- bare TiN(100), reaction Mo(CO)6 → Mo(CO)5* + CO* at a full inhibitor layer of hexanethiol (bound by HexSH → C6H13S* + ½ H2; 5.6 per nm²), less one molecule per cell,, 1.78 nm² cell, gas at 10 Pa: transition-state theory on r2SCAN+rVV10 (remark: not checked against measurements; from a constrained structure, not a true saddle; with estimated vibrations) log10 of the prefactor of the reaction from the adsorbed state in s⁻¹ (250 °C) 10.6, log10 of the rate constant of the reaction from the adsorbed state in s⁻¹ (250 °C) -48.5
- amorphous Al2O3 with 7.2 OH per nm², reaction [C2H3O2]* + MoO2(acac)2 → acac* + [C2H3O2]MoO2(acac)* (MoO2(acac)2 = bis(acetylacetonato)dioxomolybdenum) at a full inhibitor layer of acetic acid (bound by AcOH + OH* → C2H3O2* + H2O; 5.4 per nm²), less one molecule per cell,, 1.11 nm² cell, gas at 10 Pa: transition-state theory on r2SCAN+rVV10 (remark: not checked against measurements; from a constrained structure, not a true saddle; one patch of a glass that a learned potential made; the reference layer relaxed to a lower form; the slab has a lower form; with estimated vibrations) log10 of the prefactor of the reaction from the adsorbed state in s⁻¹ (250 °C) 10.2, log10 of the rate constant of the reaction from the adsorbed state in s⁻¹ (250 °C) -13.1
- amorphous HfO2 with 6.7 OH per nm², reaction O-H* + HfCp(NMe2)3 → O-Hf(C5H5)(NMe2)2* + HNMe2 (HfCp(NMe2)3 = (cyclopentadienyl)tris(dimethylamido)hafnium) at a full inhibitor layer of trimethoxy(phenyl)silane (bound by SiPh(OMe)3 + H* → SiC8H11O2* + CH4O; 2.5 per nm²), 1.19 nm² cell, gas at 10 Pa: transition-state theory on r2SCAN+rVV10 (remark: not checked against measurements; a structure isn't fully relaxed; from a constrained structure, not a true saddle; one patch of a glass that a learned potential made; with estimated vibrations) log10 of the prefactor of the reaction from the adsorbed state in s⁻¹ (250 °C) 8.1, log10 of the rate constant of the reaction from the adsorbed state in s⁻¹ (250 °C) -47.8
- clean Ru(0001) surface, reaction [C4H9S]* + SiH2(NEt2)2 → NEt2* + [C4H9S]SiH2(NEt2) (SiH2(NEt2)2 = bis(diethylamino)silane) at a full inhibitor layer of butanethiol (bound by BuSH → C4H9S* + ½ H2; 5.7 per nm²), 1.57 nm² supercell, gas pressure 10 Pa: transition-state theory on r2SCAN+rVV10 (remark: not checked against measurements; from a constrained structure, not a true saddle; with estimated vibrations) log10 of the prefactor of the reaction from the adsorbed state in s⁻¹ (250 °C) 11.4, log10 of the rate constant of the reaction from the adsorbed state in s⁻¹ (250 °C) -57.1
- Si(100)-(2×1), with one H on each dimer atom, carrying the product of Ru(PhEt)(Et-chd) → Ru(PhEt)* + Et-chd, reaction RuH(PhEt)* + H2 → RuH2(PhEt·H)*, 1.18 nm² cell, gas at 10 Pa: transition-state theory on r2SCAN+rVV10 (remark: not checked against measurements; a lower path may exist; the precursor's own reaction is doubtful; with estimated vibrations) log10 of the prefactor of the reaction from the adsorbed state in s⁻¹ (250 °C) 12.1, log10 of the rate constant of the reaction from the adsorbed state in s⁻¹ (250 °C) 1.2
- a-SiO2 surface covered with fluorine at 4.1 atoms/nm², reaction MoOCl4 → MoOCl4* (with its Mo=O added across a bond of the surface's Si, which opens), 1.45 nm² supercell, gas pressure 10 Pa: transition-state theory on r2SCAN+rVV10 (remark: this method missed its lab check on sticking probabilities; a higher saddle may lie on the way; one patch of a glass that a learned potential made; the slab has a lower form; with estimated vibrations) log10 of the prefactor of the reaction from the adsorbed state in s⁻¹ (250 °C) 12.1, log10 of the rate constant of the reaction from the adsorbed state in s⁻¹ (250 °C) -0.4
- bare W(110), reaction HfCl4 → HfCl3* + Cl* at a full inhibitor layer of butylamine (bound by BuNH2 → C4H10N* + ½ H2; 6.1 per nm²), 1.48 nm² cell, gas at 10 Pa: transition-state theory on r2SCAN+rVV10 (remark: not checked against measurements; a higher saddle may lie on the way; from a constrained structure, not a true saddle; the top may be a constrained point on the way into the layer; with estimated vibrations) log10 of the prefactor of the reaction from the adsorbed state in s⁻¹ (250 °C) 11.3, log10 of the reverse rate constant in s⁻¹ (250 °C) -0.4
- disordered RuO2 adlayer on Ru(0001) with surface OH coverage of 3.8 per nm² (model of native RuOx on Ru), reaction Ti(NMe2)4 → Ti(NMe2)3* + NMe2* (Ti(NMe2)4 = tetrakis(dimethylamido)titanium), 1.57 nm² supercell, gas pressure 10 Pa: transition-state theory on r2SCAN+rVV10 (remark: this method missed its lab check on sticking probabilities; includes a change of the surface's moments; includes a rearrangement of the surface; one patch of a glass that a learned potential made; other bonds change too; with estimated vibrations) log10 of the prefactor of the reaction from the adsorbed state in s⁻¹ (250 °C) 12.4, log10 of the rate constant of the reaction from the adsorbed state in s⁻¹ (250 °C) -0.1
- clean Cu(111) surface, reaction Ru(chd)(CO)3 → Ru(CO)3* + chd* (Ru(chd)(CO)3 = tricarbonyl(1,3-cyclohexadiene)ruthenium) at a full inhibitor layer of 3-hexyne (bound by hexyne → C6H9* + ½ H2; 2.7 per nm²), less one molecule per cell,, 1.48 nm² supercell, gas pressure 10 Pa: transition-state theory on r2SCAN+rVV10 (remark: not checked against measurements; from a constrained structure, not a true saddle; the inhibitors move aside, over an unknown barrier; the top may be a constrained point on the way into the layer; with estimated vibrations) log10 of the prefactor of the reaction from the adsorbed state in s⁻¹ (250 °C) 12.1, log10 of the rate constant of the reaction from the adsorbed state in s⁻¹ (250 °C) 7.7
- bare Mo(110), reaction Si(OH)(OtBu)3 → Si(OH)(OtBu)2* + OtBu* (Si(OH)(OtBu)3 = tris(tert-butoxy)(hydroxy)silane) at a full inhibitor layer of aniline (bound by aniline → C6H6N* + ½ H2; 2.6 per nm²), less one molecule per cell,, 1.54 nm² cell, gas at 10 Pa: transition-state theory on r2SCAN+rVV10 (remark: not checked against measurements; with estimated vibrations) log10 of the prefactor of the reaction from the adsorbed state in s⁻¹ (250 °C) 11.8, log10 of the rate constant of the reaction from the adsorbed state in s⁻¹ (250 °C) -11.5